Simulation summary

Pb2Be4O7 (lead beryllium oxide) (space group P63mc, no. 186), temperature: 300 / r2SCAN / largest eigenvalue of κ_lat (r2SCAN, phonon BTE, T = 300 K) 2.11 W/m-K / Tr(κ_L)/3 of the isotopically pure material at 300 K (BTE, r2SCAN functional) 2.08 W/m-K / τ_4ph⁻¹/τ_tot⁻¹ for heat-carrying modes (r2SCAN-BTE, T = 300 K) 21.2 % / Λ_50 at 300 K (phonon BTE, r2SCAN) 2.4 nm / r2SCAN-BTE κ_l ∥ a at 300 K 2.11 W/m-K / r2SCAN lattice thermal conductivity κ_L in the b direction at 300 K from the phonon Boltzmann equation 2.11 W/m-K
NiPtS2 (nickel platinum sulfide) (space group P42/m, no. 84) / r2SCAN / largest eigenvalue of κ_lat (r2SCAN, phonon BTE, T = 300 K) 27.18 W/m-K
BeAl2CSe2 (space group I-4m2, no. 119), temperature: 300 / r2SCAN / largest eigenvalue of κ_lat (r2SCAN, phonon BTE, T = 300 K) 58.46 W/m-K / Tr(κ_L)/3 of the isotopically pure material at 300 K (BTE, r2SCAN functional) 58.09 W/m-K / τ_4ph⁻¹/τ_tot⁻¹ for heat-carrying modes (r2SCAN-BTE, T = 300 K) 4.2 % / Λ_50 at 300 K (phonon BTE, r2SCAN) 153.7 nm / r2SCAN-BTE κ_l ∥ a at 300 K 58.46 W/m-K / r2SCAN lattice thermal conductivity κ_L in the b direction at 300 K from the phonon Boltzmann equation 58.46 W/m-K
GaSi2PO2N4 (space group I-42d) / r2SCAN / largest eigenvalue of κ_lat (r2SCAN, phonon BTE, T = 300 K) 47.73 W/m-K
MoO3 (space group R-3), temperature: 300 / r2SCAN / largest eigenvalue of κ_lat (r2SCAN, phonon BTE, T = 300 K) 4.26 W/m-K / Tr(κ_L)/3 of the isotopically pure material at 300 K (BTE, r2SCAN functional) 4.23 W/m-K / τ_4ph⁻¹/τ_tot⁻¹ for heat-carrying modes (r2SCAN-BTE, T = 300 K) 7.9 % / Λ_50 at 300 K (phonon BTE, r2SCAN) 14.1 nm / r2SCAN-BTE κ_l ∥ a at 300 K 4.18 W/m-K / r2SCAN lattice thermal conductivity κ_L in the b direction at 300 K from the phonon Boltzmann equation 4.18 W/m-K
zinc blende magnesium selenide (space group F-43m, no. 216), temperature: 300 / r2SCAN+rVV10 / largest eigenvalue of κ_lat (r2SCAN, phonon BTE, T = 300 K) 25.37 W/m-K / Tr(κ_L)/3 of the isotopically pure material at 300 K (BTE, r2SCAN functional) 27.91 W/m-K / τ_4ph⁻¹/τ_tot⁻¹ for heat-carrying modes (r2SCAN-BTE, T = 300 K) 16.4 % / Λ_50 at 300 K (phonon BTE, r2SCAN) 84.1 nm / r2SCAN-BTE κ_l ∥ a at 300 K 25.37 W/m-K / r2SCAN lattice thermal conductivity κ_L in the b direction at 300 K from the phonon Boltzmann equation 25.37 W/m-K
KYMg2Se4 (potassium yttrium magnesium selenide) (space group P-3m1, no. 164), temperature: 300 / r2SCAN / largest eigenvalue of κ_lat (r2SCAN, phonon BTE, T = 300 K) 8.50 W/m-K / Tr(κ_L)/3 of the isotopically pure material at 300 K (BTE, r2SCAN functional) 6.82 W/m-K / τ_4ph⁻¹/τ_tot⁻¹ for heat-carrying modes (r2SCAN-BTE, T = 300 K) 13.0 % / Λ_50 at 300 K (phonon BTE, r2SCAN) 35.3 nm / r2SCAN-BTE κ_l ∥ a at 300 K 8.50 W/m-K / r2SCAN lattice thermal conductivity κ_L in the b direction at 300 K from the phonon Boltzmann equation 8.50 W/m-K
Hg3ZnS4 (mercury zinc sulfide) (space group Pmn21, no. 31) / r2SCAN+rVV10 / largest eigenvalue of κ_lat (r2SCAN, phonon BTE, T = 300 K) 0.57 W/m-K